DFT results

Nb5Si3 [P63/mcm], Pb substituting for Si, 1 in 12 by HSE06 hybrid DFT (remark: doubtful: it includes the strain energy of another functional's geometry) -> substitution energy 2.82 eV
hexagonal ordered Mg₂.₅Zn₀.₅Ga [P6₃/mmc], Li on the Zn site, substituted fraction x = 1/6 by HSE06 hybrid DFT (remark: doubtful) -> substitution energy 0.00 eV
hexagonal Ni₄LaB [P6/mmm], Ga on the B site, substituted fraction x = 1/6 by BEEF-vdW (remark: doubtful: it includes the strain energy of another functional's geometry) -> substitution energy 1.01 eV
MgTi5N6 [C2/m], W substituting for Ti (site 3 of 3), 1 in 15 by PET-OMAD-S (machine-learned potential) -> substitution energy 3.24 eV
Y2Pt3Pd3 [Pmmm], Ag substituting for Pt (site 3 of 3), 1 in 12 by rev-vdW-DF2 (remark: doubtful: it includes the strain energy of another functional's geometry) -> substitution energy 0.64 eV
InGa2Al3Sb6 [Cm], Ge substituting for Ga (site 2 of 2), 1 in 6 by HSE06 hybrid DFT (remark: doubtful: it includes the strain energy of another functional's geometry) -> substitution energy 1.44 eV
cubic copper(I) tetracyanoborate (CuBC₄N₄) [P4̄3m], Ru on the Cu site, substituted fraction x = 1/4 by r2SCAN meta-GGA -> substitution energy 2.37 eV
rhombohedral B₆C [R3̄m], Ga on the B site (next to 1 C), substituted fraction x = 1/48 by AM05 (remark: doubtful: it includes the strain energy of another functional's geometry) -> substitution energy 3.37 eV
Nb2GaC MAX phase [P63/mmc], Ge substituting for C, 1 in 8 by r²SCAN+D3(BJ) -> substitution energy 4.21 eV
orthorhombic Y₄C₅ [Pbam], Si on the C site (site 3 of 3), substituted fraction x = 1/20 by r²SCAN+SOC (remark: doubtful: it includes the strain energy of another functional's geometry) -> substitution energy 1.81 eV
trigonal ordered Sr₀.₅Ca₀.₅Si₂ [P3̄m1], Cd on the Ca site, substituted fraction x = 1/4 by DFT (PBEsol) (remark: doubtful) -> substitution energy 2.37 eV
orthorhombic SnZnAsSb [I2₁2₁2₁], In on the Sn site, substituted fraction x = 1/8 by AM05 (remark: doubtful: it includes the strain energy of another functional's geometry) -> substitution energy 0.00 eV
orthorhombic LiH₂OCl [Pmma], P on the O site, substituted fraction x = 1/8 by r²SCAN+rVV10 -> substitution energy 5.74 eV
tetragonal Al₂BeSiN₄ [I4̄2m], Hg on the Al site, substituted fraction x = 1/16 by optB88-vdW (remark: doubtful: it includes the strain energy of another functional's geometry) -> substitution energy 8.07 eV
In3Ga2AlSb6 [Pm], Si substituting for Sb (next to 1 Ga and 3 In), 1 in 12 by BEEF-vdW -> substitution energy 0.97 eV
Pd3Ni4Ge4 [Imm2], Al substituting for Ge (9-fold site), 1 in 12 by DFT (PBEsol) -> substitution energy -0.60 eV
cubic Mn₁₃Si₃ [Pm3̄m], Mg on the Mn site (site 2 of 4), substituted fraction x = 1/26 by DFT (PBEsol) (remark: doubtful) -> substitution energy 1.47 eV
rhombohedral Co₇Mo₂WNb₃ [R3m], Ti on the Mo site (8-fold site), substituted fraction x = 1/8 by r2SCAN meta-GGA (remark: doubtful: it includes the strain energy of another functional's geometry) -> substitution energy -0.55 eV
orthorhombic distrontium copper trioxide (Sr₂CuO₃) [Immm], Ga on the Cu site, substituted fraction x = 1/5 by DFT (PBEsol) -> substitution energy -1.13 eV
trigonal Zn₅HgS₅Se [P3m1], Cl on the S site (site 5 of 5), substituted fraction x = 1/20 by DFT-LDA (remark: doubtful: it includes the strain energy of another functional's geometry) -> substitution energy 1.25 eV
monoclinic ordered Rb₁.₅K₀.₅AuSb [Pm], Sr on the Rb site (site 1 of 3), substituted fraction x = 1/12 by optB88-vdW (remark: doubtful: it includes the strain energy of another functional's geometry) -> substitution energy 0.28 eV
monoclinic dilanthanum triselenide (La₂Se₃) [P2₁/m], Te on the Se site (4-fold site), substituted fraction x = 1/24 by DFT-LDA (remark: doubtful: it includes the strain energy of another functional's geometry) -> substitution energy 0.87 eV
Bi8Se3 [C2/m], Cl substituting for Se (6-fold site), 1 in 9 by SevenNet-0+D3(BJ) (machine-learned potential) (remark: doubtful) -> substitution energy -0.51 eV
monoclinic Sn₆Pd₆Ca [C2/m], Sb on the Sn site (site 2 of 3), substituted fraction x = 1/12 by HSE06 hybrid DFT -> substitution energy 0.27 eV